Within hybrid DFT (HSE06), ordered Lu2Te2.5S0.5 [Pm] is found to have a calculated Eg of 1.50 eV.
Within hybrid DFT (HSE06), rubidium gallium fluoride (RbGaF4) [P4/mmm] is found to have a calculated Eg of 7.72 eV.
the Ta-W-Co compound Ta3WCo2 [Fmm2] was studied in DFT (LDA), where its calculated Eg equals 0.00 eV.
Within QSGW, B2NP [R3m] (biaxial ε∥ = +3%, (10-10) plane) is found to have a calculated Eg of 1.01 eV.
the V-Al compound V3Al [P4/mmm] was studied in HSE03, where its calculated Eg equals 0.00 eV. In experiments on V3Al (A15, Pm-3n), the band gap is 0 eV (a metal, no gap).
CuGeP2 [I-42d] was studied in hybrid DFT (HSE06), where its calculated Eg equals 0.00 eV.
the Ti-Zn-Sn compound Ti3Zn2Sn [P4/mmm] (with the lattice vectors of Ti3Zn2Ga) was studied in DFT (PBEsol), where its calculated Eg equals 0.00 eV.
lead mercury sulfide (PbHgS2) [P3m1] (with the lattice vectors of CdHgS2) was studied in DFT (PBEsol) (remark: doubtful: the gap is so narrow that the bands may be crossed or inverted), where its calculated Eg equals 0.13 eV.
HfPt2S2Se4 [C2/m] was studied in rVV10, where its calculated Eg equals 0.48 eV.
barium tungsten selenide (BaWSe4) [I4_1/amd] (biaxial ε∥ = -2%, (001) plane) was studied in LAK, where its calculated Eg equals 1.25 eV.
yttrium lithium oxide (YLiO2) [P6_3/mmc] was studied in DFT (PBEsol), where its calculated Eg equals 3.35 eV.
Within hybrid DFT (HSE06), the Cs-K-In-Pb compound CsKIn2Pb2 [P4mm] (+3.38% shear, axes [100] and [001]) is found to have a calculated Eg of 0.00 eV.
In3Ga3P4Sb2 [P3m1] (+4.5% shear strain between [11-20] and [1-100]) was studied in HISS+SOC (remark: doubtful: so small a gap may close between the k-points), where its calculated Eg equals 0.03 eV.
hafnium vanadium nitride (Hf3VN) [Pm-3m] was studied in hybrid DFT (HSE06), where its calculated Eg equals 0.00 eV.
CsRbLiInH6 [P3m1] was studied in HISS+SOC, where its calculated Eg equals 2.98 eV.
titanium tantalum gallium carbide (Ti3TaGa2C2) [P3m1] was studied in OFR2, where its calculated Eg equals 0.00 eV.
K2Cd2OSe2 [C2/m] (biaxial ε∥ = +1.5%, (010) plane) was studied in GW (G0W0@r²SCAN), where its calculated Eg equals 2.52 eV.
Within DFT (PBEsol), radium hafnium oxide (RaHfO3) [Pm-3m] is found to have a calculated Eg of 3.61 eV.
TaWSe3Te [Pm] was studied in r²SCAN+rVV10, where its calculated Eg equals 0.00 eV.
Ag4Ta2AsPO12 [P1] was studied in GW (G0W0@r²SCAN), where its calculated Eg equals 3.83 eV.
barium hexafluorosilicate [R-3m] was studied in hybrid DFT (HSE06), where its calculated Eg equals 10.16 eV.
Cu2SiS3 [Cmc2_1] was studied in hybrid DFT (HSE06), where its calculated Eg equals 2.49 eV. Measurements on Cu2SiS3 (phase not stated) find a band gap of 2.56 eV.
Within DFT (PBEsol), strontium cadmium oxide (Sr2CdO3) [Imm2] (+2.4% (001) biaxial strain, out-of-plane dimension fixed) is found to have a calculated Eg of 1.38 eV.
Within hybrid DFT (HSE06), La2TeSeF2 [Amm2] is found to have a calculated Eg of 1.45 eV.